| Crystal | Space group | Case | Functional | Mean density of states in a window of roughly ±0.2 eV centred on E_F [states/eV per atom] |
|---|---|---|---|---|
| Zr3FeN | Cmcm | (110) surface, 9.3 Å film | r2SCAN+rVV10 | 0.791 |